DFT results

- triclinic Ti13Co2 in P-1, no. 2: DFT (r2SCAN) density 5.05 g/cm³, energy above competing phases 97 meV/atom, cohesive energy 4.70 eV/atom, states at Fermi level 1.04 per eV per atom
- SrCa2PbSe3S in P4/mmm: DFT (r2SCAN) density 4.83 g/cm³, energy above competing phases 55 meV/atom, cohesive energy 4.32 eV/atom
- orthorhombic BaPbHf2Ge3O12 in P212121, no. 19: DFT (r2SCAN) density 6.46 g/cm³, energy above competing phases 35 meV/atom, cohesive energy 5.89 eV/atom
- cubic Mg4RhAu6Ga6 in Im-3m, no. 229: DFT (r2SCAN) density 10.31 g/cm³, energy above competing phases 44 meV/atom, cohesive energy 3.35 eV/atom, states at Fermi level 0.18 per eV per atom
- rhombohedral CsScSe2 in R-3m, no. 166: DFT (r2SCAN) density 4.76 g/cm³, energy above competing phases -9 meV/atom, cohesive energy 4.28 eV/atom
- monoclinic NaSrCaGeN3 in C2/m, no. 12: DFT (r2SCAN) density 4.13 g/cm³, energy above competing phases -1 meV/atom, cohesive energy 4.02 eV/atom
- orthorhombic FeNi2B3 in Cmcm, no. 63: DFT (r2SCAN) density 7.19 g/cm³, energy above competing phases 4 meV/atom, cohesive energy 5.68 eV/atom, states at Fermi level 0.30 per eV per atom
- TiSn3O5 in P4mm: DFT (r2SCAN) density 5.93 g/cm³, energy above competing phases 68 meV/atom, cohesive energy 5.16 eV/atom
- tetragonal Mo2O in I41/amd, no. 141: DFT (r2SCAN) density 9.41 g/cm³, energy above competing phases 514 meV/atom, states at Fermi level 0.62 per eV per atom
- monoclinic PtGaS in P21/c, no. 14: hybrid DFT (HSE06) density 9.51 g/cm³, energy above competing phases 188 meV/atom
- monoclinic TaO2 in C2/m, no. 12: r²SCAN+rVV10 density 10.20 g/cm³, energy above competing phases 71 meV/atom, cohesive energy 7.55 eV/atom, states at Fermi level 0.14 per eV per atom [experiment: TaO2 (phase not stated): density = 10 g/cm³ (tetragonal)]
- orthorhombic As2Se3 in Pnma, no. 62: r²SCAN+rVV10 density 5.15 g/cm³, energy above competing phases 34 meV/atom, cohesive energy 2.95 eV/atom [experiment: As2Se3 (amorphous): density = 4.62 g/cm³ (bulk glass); As2Se3 (phase not stated): cohesive energy = 2.93 eV per atom (heats of formation)]
- trigonal ordered In0.5Ga0.5HfNCl in P-3, no. 147: r²SCAN+rVV10 density 7.05 g/cm³, energy above competing phases 53 meV/atom, cohesive energy 5.50 eV/atom, states at Fermi level 0.15 per eV per atom
- Co5Si9P in R3m: DFT (r2SCAN) density 5.14 g/cm³, energy above competing phases 22 meV/atom, cohesive energy 4.99 eV/atom, states at Fermi level 0.28 per eV per atom
- tetragonal MgRhIn in P42/mmc, no. 131: DFT (r2SCAN) density 6.63 g/cm³, energy above competing phases -34 meV/atom, cohesive energy 3.70 eV/atom, states at Fermi level 0.31 per eV per atom
- YScO2(O2) in Cm: DFT (r2SCAN) density 4.67 g/cm³, energy above competing phases 76 meV/atom, cohesive energy 6.40 eV/atom
- rhombohedral BaMn2VO4(AsO4) in R3, no. 146: r²SCAN+U density 4.76 g/cm³, energy above competing phases 0 meV/atom
- trigonal Sn4SbTe7 in P-3m1, no. 164: r²SCAN+rVV10 density 6.43 g/cm³, energy above competing phases 5 meV/atom, cohesive energy 3.07 eV/atom, states at Fermi level 0.45 per eV per atom
- cubic Ba2YVO6 in Fm-3m, no. 225: DFT (r2SCAN) density 6.03 g/cm³, energy above competing phases 99 meV/atom, cohesive energy 6.19 eV/atom
- tetragonal MgSi3P2 in I-4m2, no. 119: DFT (r2SCAN) density 2.28 g/cm³, energy above competing phases 84 meV/atom, cohesive energy 4.02 eV/atom
- orthorhombic GaAs5 in Pna21, no. 33: r²SCAN+rVV10 density 5.24 g/cm³, energy above competing phases 94 meV/atom, cohesive energy 3.11 eV/atom
- tetragonal Hf3Ge2 in P4/mbm, no. 127: DFT (r2SCAN) density 12.06 g/cm³, energy above competing phases -13 meV/atom, cohesive energy 6.13 eV/atom, states at Fermi level 0.61 per eV per atom
- half-Heusler HfRhSb in F-43m, no. 216: optB86b-vdW density 10.92 g/cm³, energy above competing phases -210 meV/atom
- triclinic V6Si4O17 in P1, no. 1: r²SCAN+U density 3.52 g/cm³, energy above competing phases 21 meV/atom
- tetragonal LiCu5AgBe3 in P4mm, no. 99: DFT (r2SCAN) density 6.83 g/cm³, energy above competing phases 47 meV/atom, cohesive energy 3.59 eV/atom, states at Fermi level 0.26 per eV per atom
- Ge4S5 in P-3m1: DFT-PBEsol density 4.38 g/cm³, energy above competing phases 39 meV/atom, states at Fermi level 0.28 per eV per atom
- Lu5YN4 in R-3m: DFT-PBEsol density 10.42 g/cm³, energy above competing phases 35 meV/atom, states at Fermi level 0.43 per eV per atom
- orthorhombic WRuB4 in Pmma, no. 51: DFT (r2SCAN) density 9.93 g/cm³, energy above competing phases -12 meV/atom, cohesive energy 6.86 eV/atom, states at Fermi level 0.18 per eV per atom
- hexagonal In2Se3 in P63mc, no. 186: r²SCAN+rVV10 density 6.07 g/cm³, energy above competing phases 16 meV/atom, cohesive energy 3.34 eV/atom [experiment: In2Se3 (phase not stated): density = 5.67 g/cm³ (300 K), cohesive energy = 3.05 eV per atom (heats of formation)]
- orthorhombic Y4GaSe3 in Cmcm, no. 63: DFT (r2SCAN) density 5.75 g/cm³, energy above competing phases 47 meV/atom, cohesive energy 5.08 eV/atom, states at Fermi level 0.48 per eV per atom
- rhombohedral GaSnBi in R3m, no. 160: r²SCAN+rVV10 density 8.47 g/cm³, energy above competing phases 125 meV/atom, cohesive energy 2.89 eV/atom, states at Fermi level 0.44 per eV per atom
- rhombohedral Tm2AsS in R-3m, no. 166: DFT (r2SCAN) density 8.56 g/cm³, states at Fermi level 0.282 per eV per atom